Calculated properties

When the (010) surface of Zr₂CoSi (Pmc2₁) (15.9 Å film) is calculated with MS-PBEl (remark: doubtful: it includes the strain energy of another functional's geometry), the surface energy is 2.0 J m-2.
When the (100) surface of SrScSb (P4/nmm) (4.5 Å film) is calculated with PET-OMat-S (machine-learned potential), the surface energy is 0.6 J m-2.
When the (11-20) surface of karelianite (V₂O₃) (9.5 Å film) is calculated with vdW-DF-cx (remark: doubtful: it includes the strain energy of another functional's geometry), the surface energy is 1.7 J m-2.
When the (001) surface of Ti₅C₄O (Immm) (22.8 Å film) is calculated with LDA (remark: doubtful: it includes the strain energy of another functional's geometry), the surface energy is 3.9 J m-2.